Computed values

| compound | symmetry | functional | result |
|---|---|---|---|
| ThSr₂K₂O₅ | C2/m, #12 | r²SCAN, quasi-harmonic to first order | mean linear thermal expansion coefficient at 300 K from r2SCAN 13.5 10⁻⁶/K; average linear thermal expansion coefficient from 300 to 1000 K calculated with r2SCAN 14.4 10⁻⁶/K; average Grüneisen parameter at 300 K (r2SCAN) 1.39; constant-volume thermal pressure coefficient at 300 K from the r2SCAN functional 2.90 MPa/K |
| orthorhombic neodymium orthoborate | - | r²SCAN, quasi-harmonic to first order | mean linear thermal expansion coefficient at 300 K from r2SCAN 11.8 10⁻⁶/K; average linear thermal expansion coefficient from 300 to 1000 K calculated with r2SCAN 13.0 10⁻⁶/K; average Grüneisen parameter at 300 K (r2SCAN) 1.78; constant-volume thermal pressure coefficient at 300 K from the r2SCAN functional 4.13 MPa/K |
| FeTbC₂ | Amm2, #38 | r²SCAN, quasi-harmonic to first order | mean linear thermal expansion coefficient at 300 K from r2SCAN 6.8 10⁻⁶/K; average linear thermal expansion coefficient from 300 to 1000 K calculated with r2SCAN 7.6 10⁻⁶/K; average Grüneisen parameter at 300 K (r2SCAN) 1.17; constant-volume thermal pressure coefficient at 300 K from the r2SCAN functional 2.90 MPa/K |
| Bi₂MgNa₄ | R3m, #160 | r²SCAN+rVV10, quasi-harmonic to first order | mean linear thermal expansion coefficient at 300 K from r2SCAN 33.9 10⁻⁶/K; average Grüneisen parameter at 300 K (r2SCAN) 1.76 |
| ReTa | Pm3̄m, #221 | r²SCAN, quasi-harmonic to first order | mean linear thermal expansion coefficient at 300 K from r2SCAN 4.6 10⁻⁶/K; average linear thermal expansion coefficient from 300 to 1000 K calculated with r2SCAN 4.8 10⁻⁶/K; average Grüneisen parameter at 300 K (r2SCAN) 1.66 |
| Li₂NaBr₃ | P3̄m1, #164 | r²SCAN, quasi-harmonic to first order | mean linear thermal expansion coefficient at 300 K from r2SCAN 52.4 10⁻⁶/K; average Grüneisen parameter at 300 K (r2SCAN) 2.20 |
| Cu₂BaSeS | P4/nmm, #129 | r²SCAN, quasi-harmonic to first order | mean linear thermal expansion coefficient at 300 K from r2SCAN 24.6 10⁻⁶/K; average Grüneisen parameter at 300 K (r2SCAN) 2.46; constant-volume thermal pressure coefficient at 300 K from the r2SCAN functional 4.81 MPa/K |
| MgTb₂BaO₅ | Pnma, #62 | r²SCAN, quasi-harmonic to first order | mean linear thermal expansion coefficient at 300 K from r2SCAN 10.2 10⁻⁶/K; average linear thermal expansion coefficient from 300 to 1000 K calculated with r2SCAN 11.4 10⁻⁶/K; average Grüneisen parameter at 300 K (r2SCAN) 1.67; constant-volume thermal pressure coefficient at 300 K from the r2SCAN functional 4.05 MPa/K |
| CaSiP2 | P212121 | r²SCAN, quasi-harmonic to first order | mean linear thermal expansion coefficient at 300 K from r2SCAN 8.3 10⁻⁶/K; average linear thermal expansion coefficient from 300 to 1000 K calculated with r2SCAN 9.2 10⁻⁶/K; average Grüneisen parameter at 300 K (r2SCAN) 0.88; constant-volume thermal pressure coefficient at 300 K from the r2SCAN functional 1.45 MPa/K; α_a (300 K, r2SCAN) 7.7 10⁻⁶/K; linear thermal expansion coefficient along the b axis at 300 K (r2SCAN) 9.6 10⁻⁶/K |
| BaK₃SbTe | Pmma, #51 | r²SCAN+rVV10, quasi-harmonic to first order | mean linear thermal expansion coefficient at 300 K from r2SCAN 31.9 10⁻⁶/K; average Grüneisen parameter at 300 K (r2SCAN) 1.84; constant-volume thermal pressure coefficient at 300 K from the r2SCAN functional 1.99 MPa/K |
| Al₃RbP₆O₂₀ | C222₁, #20 | r²SCAN, quasi-harmonic to first order | mean linear thermal expansion coefficient at 300 K from r2SCAN 6.7 10⁻⁶/K; average linear thermal expansion coefficient from 300 to 1000 K calculated with r2SCAN 8.3 10⁻⁶/K; average Grüneisen parameter at 300 K (r2SCAN) 0.62; constant-volume thermal pressure coefficient at 300 K from the r2SCAN functional 1.22 MPa/K; α_a (300 K, r2SCAN) 7.1 10⁻⁶/K; linear thermal expansion coefficient along the b axis at 300 K (r2SCAN) 7.9 10⁻⁶/K |
| NaLaS2 | Fd-3m | r²SCAN, quasi-harmonic to first order | mean linear thermal expansion coefficient at 300 K from r2SCAN 18.4 10⁻⁶/K; average Grüneisen parameter at 300 K (r2SCAN) 1.49; constant-volume thermal pressure coefficient at 300 K from the r2SCAN functional 2.26 MPa/K |
| Pb₃CaTe₄ | Pm3̄m, #221 | r²SCAN, quasi-harmonic to first order | mean linear thermal expansion coefficient at 300 K from r2SCAN 21.0 10⁻⁶/K; average Grüneisen parameter at 300 K (r2SCAN) 2.20 |